Relaxed structures from a DFT study of SiHI2 adsorbed on Si-terminated tetragonal WSi2(112) precovered with 6.4 CH per nm²

They can include metastable forms and reference structures, such as a clean host or a free molecule. Learned potentials proposed many of the starting structures, and made any amorphous part.

A slab (C8H9I2Si61W24), relaxed in rev-vdW-DF2 with the first 48 atoms held:
104
Lattice="12.8777 0 0 -3.2607 9.6582 0 0 0 25" pbc="T T F"
Si 3.079 3.092 6
Si 9.518 3.092 6
Si -0.154 6.311 6
Si 6.285 6.311 6
Si 3.051 9.531 6
Si 9.49 9.531 6
Si 5.51 2.3 6.67
Si 11.949 2.3 6.67
Si 2.276 5.519 6.67
Si 8.715 5.519 6.67
Si -0.957 8.739 6.67
Si 5.482 8.739 6.67
W 1.479 1.485 7.322
W 7.918 1.485 7.322
W 4.685 4.705 7.322
W 11.124 4.705 7.322
W 1.451 7.924 7.322
W 7.89 7.924 7.322
Si 3.887 0.671 7.973
Si 10.326 0.671 7.973
Si 0.654 3.89 7.973
Si 7.093 3.89 7.973
Si 3.86 7.109 7.973
Si 10.299 7.109 7.973
Si 3.085 3.098 8.643
Si 9.524 3.098 8.643
Si -0.148 6.317 8.643
Si 6.29 6.317 8.643
Si 3.057 9.537 8.643
Si 9.496 9.537 8.643
W 5.493 2.283 9.294
W 11.932 2.283 9.294
W 2.26 5.503 9.294
W 8.699 5.503 9.294
W -0.973 8.722 9.294
W 5.465 8.722 9.294
Si 1.462 1.468 9.946
Si 7.901 1.468 9.946
Si 4.668 4.688 9.946
Si 11.107 4.688 9.946
Si 1.435 7.907 9.946
Si 7.874 7.907 9.946
Si 3.893 0.676 10.616
Si 10.332 0.676 10.616
Si 0.66 3.896 10.616
Si 7.099 3.896 10.616
Si 3.866 7.115 10.616
Si 10.304 7.115 10.616
W 3.074 3.105 11.23
W 6.269 6.301 11.197
W 3.067 9.537 11.329
W 9.506 9.542 11.272
W 9.52 3.107 11.379
W -0.145 6.313 11.39
Si 5.507 2.305 11.898
Si 11.947 2.28 11.993
Si 2.27 5.513 11.989
Si 8.638 5.514 12.006
Si -0.971 8.747 11.971
Si 5.465 8.67 12.033
Si 7.866 7.935 12.414
Si 1.514 1.523 12.51
Si 4.694 4.73 12.52
Si 7.954 1.521 12.721
Si 11.142 4.738 12.737
Si 1.485 7.941 12.763
W 3.892 0.728 13.136
W 10.372 0.624 13.159
W 0.718 3.838 13.178
W 7 3.928 13.234
W 10.217 7.152 13.15
W 3.883 7.085 13.26
Si 3.087 3.034 13.803
Si 2.949 9.631 13.917
Si 9.207 9.244 13.961
Si 9.616 3.257 14.067
Si -0.215 6.531 14.054
Si 5.388 2.434 14.517
Si -0.441 2.154 14.643
Si 2.442 5.298 14.569
Si 8.419 6.095 14.591
Si 5.897 8.499 14.563
Si 5.627 5.635 14.679
Si -1.021 9.53 14.824
C 10.622 2.021 14.989
C 8.402 4.287 14.998
C 0.672 5.239 14.991
C -1.288 7.691 14.979
C 4.078 8.652 14.974
C 0.526 0.617 15.256
C 6.815 6.944 15.321
C 3.951 5.815 15.411
H 10.228 1.748 15.977
H 8.127 3.916 15.994
H 0.306 4.988 15.992
H -1.612 7.292 15.952
H 3.664 8.414 15.961
H 0.146 0.233 16.224
H 3.863 6.463 16.292
H 6.934 7.03 16.417
Si 5.155 2.288 16.864
I 3.527 0.468 17.555
H 4.658 3.482 17.617
I 7.325 1.729 17.953

A slab (C8H9I2Si61W24), relaxed in rev-vdW-DF2 with the first 48 atoms held:
104
Lattice="12.8777 0 0 -3.2607 9.6582 0 0 0 25" pbc="T T F"
Si 3.079 3.092 6
Si 9.518 3.092 6
Si -0.154 6.311 6
Si 6.285 6.311 6
Si 3.051 9.531 6
Si 9.49 9.531 6
Si 5.51 2.3 6.67
Si 11.949 2.3 6.67
Si 2.276 5.519 6.67
Si 8.715 5.519 6.67
Si -0.957 8.739 6.67
Si 5.482 8.739 6.67
W 1.479 1.485 7.322
W 7.918 1.485 7.322
W 4.685 4.705 7.322
W 11.124 4.705 7.322
W 1.451 7.924 7.322
W 7.89 7.924 7.322
Si 3.887 0.671 7.973
Si 10.326 0.671 7.973
Si 0.654 3.89 7.973
Si 7.093 3.89 7.973
Si 3.86 7.109 7.973
Si 10.299 7.109 7.973
Si 3.085 3.098 8.643
Si 9.524 3.098 8.643
Si -0.148 6.317 8.643
Si 6.29 6.317 8.643
Si 3.057 9.537 8.643
Si 9.496 9.537 8.643
W 5.493 2.283 9.294
W 11.932 2.283 9.294
W 2.26 5.503 9.294
W 8.699 5.503 9.294
W -0.973 8.722 9.294
W 5.465 8.722 9.294
Si 1.462 1.468 9.946
Si 7.901 1.468 9.946
Si 4.668 4.688 9.946
Si 11.107 4.688 9.946
Si 1.435 7.907 9.946
Si 7.874 7.907 9.946
Si 3.893 0.676 10.616
Si 10.332 0.676 10.616
Si 0.66 3.896 10.616
Si 7.099 3.896 10.616
Si 3.866 7.115 10.616
Si 10.304 7.115 10.616
W 6.278 6.304 11.18
W 3.102 3.112 11.291
W 3.057 9.535 11.317
W 9.501 9.545 11.281
W 9.523 3.09 11.385
W -0.167 6.322 11.39
Si 5.501 2.298 11.901
Si 11.948 2.271 12.013
Si 2.267 5.491 11.992
Si 8.641 5.506 12.006
Si 5.48 8.674 12.019
Si -0.989 8.752 11.98
Si 4.754 4.763 12.444
Si 7.856 7.929 12.423
Si 1.51 1.524 12.514
Si 7.91 1.463 12.723
Si 1.437 7.952 12.692
Si 11.154 4.743 12.763
W 3.841 7.086 13.14
W 10.343 0.622 13.196
W 3.898 0.763 13.178
W 0.729 3.834 13.188
W 7.068 3.851 13.216
W 10.18 7.145 13.163
Si 2.927 9.49 13.919
Si 3.032 3.053 13.987
Si 9.647 3.235 14.045
Si 9.205 9.251 13.971
Si -0.295 6.519 14.055
Si 5.61 2.229 14.496
Si 5.811 8.378 14.547
Si 5.301 5.423 14.634
Si 2.452 5.586 14.609
Si 8.288 5.989 14.551
Si -0.416 2.184 14.682
Si -1.023 9.559 14.838
C 10.633 1.981 14.996
C 8.348 4.187 14.992
C 0.684 5.28 14.969
C -1.311 7.724 14.986
C 4.01 8.45 14.989
C 0.521 0.63 15.276
C 3.763 4.415 15.303
C 6.605 6.723 15.25
H 10.227 1.74 15.986
H 8.141 3.8 15.998
H 0.363 5.01 15.982
H -1.648 7.334 15.959
H 3.612 8.19 15.978
H 0.134 0.226 16.233
H 3.63 3.993 16.314
H 6.72 6.805 16.351
Si 5.566 2.028 16.877
I 3.7 0.494 17.627
H 5.302 3.273 17.664
I 7.69 1.215 17.89

A slab (C8H9I2Si61W24), relaxed in rev-vdW-DF2 with the first 48 atoms held:
104
Lattice="12.8777 0 0 -3.2607 9.6582 0 0 0 25" pbc="T T F"
Si 3.079 3.092 6
Si 9.518 3.092 6
Si -0.154 6.311 6
Si 6.285 6.311 6
Si 3.051 9.531 6
Si 9.49 9.531 6
Si 5.51 2.3 6.67
Si 11.949 2.3 6.67
Si 2.276 5.519 6.67
Si 8.715 5.519 6.67
Si -0.957 8.739 6.67
Si 5.482 8.739 6.67
W 1.479 1.485 7.322
W 7.918 1.485 7.322
W 4.685 4.705 7.322
W 11.124 4.705 7.322
W 1.451 7.924 7.322
W 7.89 7.924 7.322
Si 3.887 0.671 7.973
Si 10.326 0.671 7.973
Si 0.654 3.89 7.973
Si 7.093 3.89 7.973
Si 3.86 7.109 7.973
Si 10.299 7.109 7.973
Si 3.085 3.098 8.643
Si 9.524 3.098 8.643
Si -0.148 6.317 8.643
Si 6.29 6.317 8.643
Si 3.057 9.537 8.643
Si 9.496 9.537 8.643
W 5.493 2.283 9.294
W 11.932 2.283 9.294
W 2.26 5.503 9.294
W 8.699 5.503 9.294
W -0.973 8.722 9.294
W 5.465 8.722 9.294
Si 1.462 1.468 9.946
Si 7.901 1.468 9.946
Si 4.668 4.688 9.946
Si 11.107 4.688 9.946
Si 1.435 7.907 9.946
Si 7.874 7.907 9.946
Si 3.893 0.676 10.616
Si 10.332 0.676 10.616
Si 0.66 3.896 10.616
Si 7.099 3.896 10.616
Si 3.866 7.115 10.616
Si 10.304 7.115 10.616
W 3.098 3.084 11.286
W 6.275 6.297 11.287
W 3.06 9.525 11.319
W 9.494 9.552 11.276
W 9.518 3.108 11.369
W -0.166 6.334 11.376
Si 5.527 2.271 11.926
Si 2.254 5.524 11.944
Si 11.948 2.288 11.994
Si 8.697 5.519 11.966
Si 5.46 8.708 11.998
Si -0.984 8.759 11.968
Si 7.859 7.938 12.435
Si 1.504 1.537 12.517
Si 4.649 4.655 12.552
Si 7.959 1.469 12.665
Si 11.152 4.759 12.737
Si 1.444 7.966 12.722
W 3.909 0.706 13.191
W 10.348 0.652 13.179
W 0.703 3.868 13.169
W 7.102 3.894 13.203
W 3.869 7.064 13.176
W 10.203 7.193 13.159
Si 2.924 3.163 13.883
Si 5.986 6.027 13.948
Si 2.991 9.527 13.935
Si -0.298 6.57 14.037
Si 9.171 9.269 13.97
Si 9.69 3.32 14.066
Si 5.672 2.281 14.425
Si -0.403 2.208 14.683
Si 2.403 5.533 14.679
Si 8.55 6.181 14.723
Si 5.959 8.614 14.663
Si -1.137 9.449 14.699
C 0.581 5.285 14.914
C 10.648 2.046 14.996
C 3.948 2.162 14.989
C 8.437 4.341 14.99
C 4.128 8.511 14.98
C -1.301 7.678 15.057
C 0.508 0.636 15.254
C 6.909 7.027 15.275
H 0.227 5.027 15.92
H 10.25 1.783 15.984
H 3.617 1.947 16.008
H 8.12 3.926 15.956
H -1.587 7.264 16.031
H 3.718 8.254 15.964
H 0.164 0.246 16.233
H 6.501 6.629 16.225
Si 3.178 4.86 16.819
H 4.583 4.356 16.946
I 1.718 3.149 17.925
I 3.104 6.849 18.333

A slab (C8H9I2Si61W24), relaxed in rev-vdW-DF2 with the first 48 atoms held:
104
Lattice="12.8777 0 0 -3.2607 9.6582 0 0 0 25" pbc="T T F"
Si 3.079 3.092 6
Si 9.518 3.092 6
Si -0.154 6.311 6
Si 6.285 6.311 6
Si 3.051 9.531 6
Si 9.49 9.531 6
Si 5.51 2.3 6.67
Si 11.949 2.3 6.67
Si 2.276 5.519 6.67
Si 8.715 5.519 6.67
Si -0.957 8.739 6.67
Si 5.482 8.739 6.67
W 1.479 1.485 7.322
W 7.918 1.485 7.322
W 4.685 4.705 7.322
W 11.124 4.705 7.322
W 1.451 7.924 7.322
W 7.89 7.924 7.322
Si 3.887 0.671 7.973
Si 10.326 0.671 7.973
Si 0.654 3.89 7.973
Si 7.093 3.89 7.973
Si 3.86 7.109 7.973
Si 10.299 7.109 7.973
Si 3.085 3.098 8.643
Si 9.524 3.098 8.643
Si -0.148 6.317 8.643
Si 6.29 6.317 8.643
Si 3.057 9.537 8.643
Si 9.496 9.537 8.643
W 5.493 2.283 9.294
W 11.932 2.283 9.294
W 2.26 5.503 9.294
W 8.699 5.503 9.294
W -0.973 8.722 9.294
W 5.465 8.722 9.294
Si 1.462 1.468 9.946
Si 7.901 1.468 9.946
Si 4.668 4.688 9.946
Si 11.107 4.688 9.946
Si 1.435 7.907 9.946
Si 7.874 7.907 9.946
Si 3.893 0.676 10.616
Si 10.332 0.676 10.616
Si 0.66 3.896 10.616
Si 7.099 3.896 10.616
Si 3.866 7.115 10.616
Si 10.304 7.115 10.616
W 3.094 3.086 11.265
W 6.272 6.305 11.278
W 3.058 9.519 11.331
W 9.501 9.55 11.277
W 9.519 3.102 11.372
W -0.169 6.336 11.391
Si 2.251 5.525 11.911
Si 5.532 2.265 11.957
Si 11.944 2.286 11.977
Si 8.693 5.511 11.988
Si 5.464 8.718 11.991
Si -0.976 8.763 11.989
Si 7.863 7.939 12.44
Si 1.512 1.537 12.517
Si 4.679 4.646 12.529
Si 7.947 1.48 12.704
Si 11.154 4.753 12.738
Si 1.428 7.968 12.74
W 0.702 3.866 13.147
W 10.357 0.646 13.18
W 3.919 0.718 13.216
W 7.076 3.897 13.191
W 3.887 7.056 13.17
W 10.206 7.186 13.165
Si 2.956 3.212 13.824
Si 6.008 6.049 13.932
Si 2.986 9.525 13.941
Si 9.184 9.267 13.977
Si 9.653 3.301 14.054
Si -0.333 6.53 14.086
Si 2.324 5.562 14.427
Si -0.426 2.195 14.634
Si 5.77 2.321 14.699
Si 8.539 6.152 14.721
Si 5.972 8.629 14.698
Si -1.125 9.467 14.729
C 10.641 2.055 14.981
C 3.937 2.229 14.958
C 8.409 4.31 14.998
C 0.607 5.258 14.962
C 4.127 8.492 14.967
C -1.298 7.691 15.085
C 0.512 0.656 15.268
C 6.917 7.03 15.281
H 3.724 8.182 15.94
H 10.252 1.799 15.973
H 3.493 2.086 15.951
H 8.152 3.903 15.986
H 0.341 4.988 15.989
H -1.633 7.295 16.052
H 0.135 0.269 16.236
H 6.491 6.59 16.206
Si 6.186 1.757 16.973
H 5.183 0.76 17.475
I 8.341 0.967 17.954
I 5.581 3.904 18.125

A slab (C8H8Si60W24), relaxed in rev-vdW-DF2 with the first 48 atoms held:
100
Lattice="12.8777 0 0 -3.2607 9.6582 0 0 0 25" pbc="T T F"
Si 3.079 3.092 6
Si 9.518 3.092 6
Si -0.154 6.311 6
Si 6.285 6.311 6
Si 3.051 9.531 6
Si 9.49 9.531 6
Si 5.51 2.3 6.67
Si 11.949 2.3 6.67
Si 2.276 5.519 6.67
Si 8.715 5.519 6.67
Si -0.957 8.739 6.67
Si 5.482 8.739 6.67
W 1.479 1.485 7.322
W 7.918 1.485 7.322
W 4.685 4.705 7.322
W 11.124 4.705 7.322
W 1.451 7.924 7.322
W 7.89 7.924 7.322
Si 3.887 0.671 7.973
Si 10.326 0.671 7.973
Si 0.654 3.89 7.973
Si 7.093 3.89 7.973
Si 3.86 7.109 7.973
Si 10.299 7.109 7.973
Si 3.085 3.098 8.643
Si 9.524 3.098 8.643
Si -0.148 6.317 8.643
Si 6.29 6.317 8.643
Si 3.057 9.537 8.643
Si 9.496 9.537 8.643
W 5.493 2.283 9.294
W 11.932 2.283 9.294
W 2.26 5.503 9.294
W 8.699 5.503 9.294
W -0.973 8.722 9.294
W 5.465 8.722 9.294
Si 1.462 1.468 9.946
Si 7.901 1.468 9.946
Si 4.668 4.688 9.946
Si 11.107 4.688 9.946
Si 1.435 7.907 9.946
Si 7.874 7.907 9.946
Si 3.893 0.676 10.616
Si 10.332 0.676 10.616
Si 0.66 3.896 10.616
Si 7.099 3.896 10.616
Si 3.866 7.115 10.616
Si 10.304 7.115 10.616
W 6.28 6.302 11.18
W 3.108 3.107 11.296
W 3.051 9.536 11.326
W 9.498 9.544 11.279
W 9.519 3.093 11.388
W -0.167 6.322 11.398
Si 5.504 2.299 11.871
Si 11.945 2.27 12.008
Si 2.269 5.49 11.997
Si 8.645 5.507 11.989
Si -0.998 8.746 11.98
Si 5.477 8.674 12.016
Si 4.752 4.769 12.447
Si 7.849 7.925 12.414
Si 1.505 1.525 12.512
Si 7.929 1.469 12.716
Si 1.44 7.939 12.695
Si 11.155 4.738 12.759
W 3.843 7.087 13.149
W 10.342 0.617 13.189
W 3.892 0.759 13.213
W 0.731 3.829 13.189
W 7.069 3.863 13.237
W 10.175 7.152 13.168
Si 2.932 9.461 13.919
Si 3.025 3.073 13.983
Si 9.17 9.235 13.981
Si 9.66 3.254 14.06
Si -0.296 6.482 14.059
Si 5.56 2.254 14.313
Si 5.82 8.383 14.541
Si 5.318 5.449 14.635
Si 2.468 5.586 14.637
Si 8.31 6.035 14.579
Si -0.423 2.166 14.671
Si -1.105 9.469 14.752
C 10.628 1.99 15
C 8.394 4.239 14.995
C 0.699 5.263 14.978
C -1.309 7.658 15.018
C 4.028 8.484 15.014
C 0.503 0.607 15.274
C 3.793 4.415 15.306
C 6.619 6.746 15.274
H 10.23 1.734 15.99
H 8.09 3.84 15.97
H 0.368 4.987 15.985
H -1.63 7.269 15.995
H 3.63 8.206 15.998
H 0.127 0.207 16.237
H 3.719 3.925 16.293
H 6.727 6.846 16.373
